First-principles data

formula & space group & system & method & remark & result \\
\hline
ZnO & F-43m & substitutional Ni on the Zn site (Ni_Zn), 1 in 27 & r²SCAN+rVV10 & doubtful: the run may have ended in a false, metastable or unconverged electronic or spin state & cell spin magnetic moment 2.074 μB; largest atomic spin magnetic moment 1.646 μB \\
Bi2OSF2 & Pmc21 & substitutional Sn on the Bi site (Sn_Bi) (7-fold site), 1 in 8 & DFT-LDA & - & cell spin magnetic moment 1 μB; largest atomic spin magnetic moment 0.548 μB \\
RbK2P & Fm-3m & substitutional S on the P site (S_P), 1 in 8 & DD-r²SCANH & doubtful & cell spin magnetic moment 1 μB \\
Ga4Al2AsSb5 & P3m1 & substitutional Sn on the Sb site (Sn_Sb) (site 3 of 5), 1 in 20 & M06-SX & doubtful & cell spin magnetic moment 0.000 μB; largest atomic spin magnetic moment 0.000 μB \\
NaCdVO4 & Cmcm & substitutional Cl on the O site (Cl_O) (2-fold site), 1 in 16 & r²SCAN & - & cell spin magnetic moment 1 μB \\
pyrite-type ZnO2 & - & substitutional Cu on the Zn site (Cu_Zn), 1 in 16 & PBEsol+SOC & - & cell spin magnetic moment 0.997 μB; largest atomic spin magnetic moment 0.511 μB; largest single-atom μ_orb (magnitude) 0.062 μB \\
4H-ZnS & P63mc & substitutional Ge on the S site (Ge_S) (site 1 of 2), 1 in 16 & r²SCAN+D3(BJ)-ATM & doubtful: the moment doesn't fit the electron count, so bands are partly filled on this k-mesh & cell spin magnetic moment 0.875 μB; largest atomic spin magnetic moment 0.215 μB \\
Mg3Nb6O11 & P-3m1 & substitutional Cu on the Mg site (Cu_Mg) (4-fold site), 1 in 6 & r²SCAN & doubtful & cell spin magnetic moment 0.352 μB; largest atomic spin magnetic moment 0.104 μB \\
Sr2ZnWO6 & I4/m & Sc substituting for Sr, 1 in 6 & r²SCAN & - & cell spin magnetic moment 1 μB; largest atomic spin magnetic moment 0.199 μB \\
SrZrO3 & C2/m & neutral Zr self-interstitial (Zr_i), 40-atom cell & optB88-vdW & doubtful: the moment doesn't fit the electron count, so bands are partly filled on this k-mesh & cell spin magnetic moment 0.924 μB; largest atomic spin magnetic moment 0.358 μB \\
Li2RhO2F & P-3m1 & neutral Rh monovacancy (V_Rh), 54-atom cell & GAM & - & cell spin magnetic moment 3 μB; largest atomic spin magnetic moment 0.285 μB \\
CdZn3O4 & R-3m & neutral Zn monovacancy (V_Zn) (site 1 of 2), 32-atom cell & GGA-PBEsol & - & cell spin magnetic moment 1.973 μB; largest atomic spin magnetic moment 0.151 μB \\
K3YCl6 & R-3 & neutral Cl self-interstitial (Cl_i), 30-atom cell & GGA-PBEsol & - & cell spin magnetic moment 1 μB; largest atomic spin magnetic moment 0.384 μB \\
Tl2PdCl3Br & Amm2 & substitutional Se on the Br site (Se_Br), 1 in 4 & GGA-PBEsol & doubtful & cell spin magnetic moment 0.259 μB; largest atomic spin magnetic moment 0.082 μB \\
ZrRuI6 & P31m & substitutional Sc on the Zr site (Sc_Zr), 1 in 6 & rVV10 & - & cell spin magnetic moment 1 μB; largest atomic spin magnetic moment 0.224 μB \\
CuCrGeS4 & C2/m & neutral Ge monovacancy (V_Ge), 28-atom cell & SCAN+rVV10 & doubtful: the moment doesn't fit the electron count, so bands are partly filled on this k-mesh & cell spin magnetic moment 1.028 μB; largest atomic spin magnetic moment 2.698 μB \\
GeSb2Te4 & R3m & substitutional Fe on the Sb site (Fe_Sb) (site 2 of 2), 1 in 8 & rVV10 & doubtful: the moment doesn't fit the electron count, so bands are partly filled on this k-mesh & cell spin magnetic moment 3.934 μB; largest atomic spin magnetic moment 3.223 μB \\
trirutile MgBi2O6 & - & substitutional P on the O site (P_O) (site 2 of 2), 1 in 24 & GGA-PBEsol & doubtful & cell spin magnetic moment 0.165 μB; largest atomic spin magnetic moment 0.027 μB \\
ζ-Nb2O5 & - & substitutional Lu on the Nb site (Lu_Nb), 1 in 8 & MS-B86bl & - & cell spin magnetic moment 2 μB; largest atomic spin magnetic moment 0.628 μB \\
trigonal Na3InCl6 & - & substitutional S on the Cl site (S_Cl), 1 in 24 & vdW-DF2 & - & cell spin magnetic moment 1 μB; largest atomic spin magnetic moment 0.526 μB \\
Cd2HgZn3S6 & P3m1 & substitutional As on the S site (As_S) (next to 1 Hg and 3 Zn), 1 in 18 & HSE & doubtful: a missing or small moment may come from starting with too little spin, or none & cell spin magnetic moment 0.000 μB; largest atomic spin magnetic moment 0.000 μB \\
Mg2Cd3HgTe6 & P3m1 & substitutional In on the Hg site (In_Hg), 1 in 4 & r²SCAN & doubtful: the moment doesn't fit the electron count, so bands are partly filled on this k-mesh & cell spin magnetic moment 0.777 μB; largest atomic spin magnetic moment 0.149 μB \\
Sc2TiVO6 & R3 & neutral vanadium monovacancy (v_V), 40-atom cell & DFT-LDA & not the ground state & cell spin magnetic moment 7 μB; largest atomic spin magnetic moment 1.469 μB \\
Ag2Ga2STe3 & C2 & substitutional P on the Te site (P_Te) (site 1 of 2), 1 in 12 & GGA-PBEsol & doubtful: the moment doesn't fit the electron count, so bands are partly filled on this k-mesh & cell spin magnetic moment 0.778 μB; largest atomic spin magnetic moment 0.159 μB \\